formula & space group & case & theory & remark & result & experiment \\
\hline
orthorhombic UFeSi & Pnma & neutral iron vacancy defect, 24 atoms per supercell, pure elements as reference & r2SCAN meta-GGA & doubtful: it includes the strain energy of another functional's geometry & defect formation energy -0.67 eV & - \\
cubic Na₂LiRhH₆ (1 1 0) & Fm3̄m & 10.2 Å thick film & HSE06 hybrid DFT & - & calculated E_g^dir 4.059 eV & - \\
monoclinic Pt₃SSe₃Te₂ & Cm & - & r2SCAN+D3(BJ) & - & density of states within about 0.4 eV of the Fermi energy 0.218 states/eV per atom & - \\
MgRuIrGe & F-43m & (110) surface, 8.5 Å film & DFT-LDA & - & WF 4.47 eV & - \\
Mn3Ga & P21/m & Pb substituting for Ga, 1 in 8 & DFT (PBEsol) & doubtful & substitution energy E_sub 2.65 eV & - \\
tetragonal SrRuSi₃ & I4mm & - & PET-OMAD-S (machine-learned potential) & - & VRH shear modulus G 40.05 GPa; Young's modulus (Voigt–Reuss–Hill average) 106.1 GPa; C11 128.5 GPa; C12 80.41 GPa; C13 82.59 GPa; C33 167.6 GPa & - \\
tetragonal ZrSc₅Fe₄Cu₂ & I4/mmm & - & DFT (PBEsol) & - & energy relative to the composition-weighted average of Sc₃Fe₂Cu and Zr₃Fe₂Cu in their P4/mmm forms -36.90 meV atom⁻¹ & - \\
tetragonal BaLu₂O₄ & I4₁/amd & phosphorus at the oxygen position, 1 of 16 replaced & r2SCAN+D3(BJ) & - & calculated widest gap in the density of states around E_F 1.702 eV; calculated HOMO-LUMO gap 0.678 eV & - \\
hexagonal Zr₅Ge₃N & P6₃/mcm & hafnium at the zirconium position (8-fold site), 3.33% Hf doping & r2SCAN meta-GGA & - & a 7.992 Å; lattice parameter c 5.659 Å; ⟨d⟩ from the doped site to its 8 NNs 2.808 Å; ΔV_atom/V_atom -0.115 % & - \\
monoclinic AuGaS₂ (0 1 0) & Cc & 4.2 Å thick film & DFT (PBEsol) & - & valence band maximum below the vacuum level 5.40 eV & - \\
Ge8SSe7 & Cm & As substituting for Se (site 1 of 5), 1 in 14 & rVV10 & - & substitution energy E_sub 1.35 eV & - \\
tetragonal Cs₂TlVSe₄ & I4̄2m & lead at the thallium position, 1 of 4 replaced & r2SCAN meta-GGA & - & total magnetic moment per cell 1 Bohr magnetons; largest local spin magnetic moment μ_spin 0.698 Bohr magnetons & - \\
CaGe2O5 & Pbam & B substituting for Ge (5-fold site), 1 in 8 & r2SCAN meta-GGA & doubtful: a label or description may not fit the structure that was computed & ⟨d⟩ from the doped site to its 5 NNs 1.888 Å & - \\
hexagonal Co₃Pd (101̄0) & P6₃/mmc & 8.9 Å thick film & MEAM (force field) & - & surface formation energy 2.11 J/m² & - \\
stannite Cu₂ZnSiTe₄ & I4̄2m & titanium at the zinc position, 1 of 5 replaced & HSE06 hybrid DFT & doubtful & calculated widest gap in the density of states around E_F 1.155 eV; calculated HOMO-LUMO gap 1.155 eV & undoped Cu2ZnSiTe4 (tetragonal, I-42m): band gap 1.47 eV \\
ZrTaRu & - & (110)-oriented slab, ca. 11 Å thick, outermost ruthenium exchanged for cobalt & HSE12s & - & calculated bandgap 0.00 eV & - \\
orthorhombic Ti₂NbVO₈ & Immm & ruthenium at the titanium position, 1 of 8 replaced & r2SCAN meta-GGA & doubtful & total magnetic moment per cell 6 Bohr magnetons; largest local spin magnetic moment μ_spin 1.455 Bohr magnetons & - \\
tetragonal MoNi₈ (1 0 0) & I4/mmm & 7.4 Å thick film & HISS & - & magnetization M 0.71 Bohr magnetons per atom & - \\
rhombohedral KAcSeTe (112̄0) & R3m & 9.3 Å thick film & HSE12 & - & calculated bandgap 3.06 eV & - \\
cubic ScPdNiGa & F4̄3m & titanium at the scandium position, 1 of 8 replaced & r2SCAN+SOC & - & substitution energy E_sub 0.37 eV & - \\
tetragonal TlIO₄ (0 0 1) & I4₁/a & 12.6 Å thick film & r2SCAN meta-GGA & - & calculated E_g^dir 2.527 eV & - \\
monoclinic Ge₉Si₇ & Cm & neutral germanium vacancy defect (site 3 of 9), silicon-rich, 48 atoms/cell & DFT (PBEsol) & - & defect formation energy 2.83 eV & - \\
orthorhombic Nb₆Mo₅Ru (0 0 1) & Immm & 20.3 Å thick film & DFT (PBEsol) & - & density of states within about 0.2 eV of the Fermi energy 0.718 states/eV per atom & - \\
CdZn4SeTe4 & Cm & neutral Zn vacancy (site 1 of 4), 30-atom cell, from the pure elements & LAK & doubtful: it includes the strain energy of another functional's geometry & defect formation energy 2.42 eV & - \\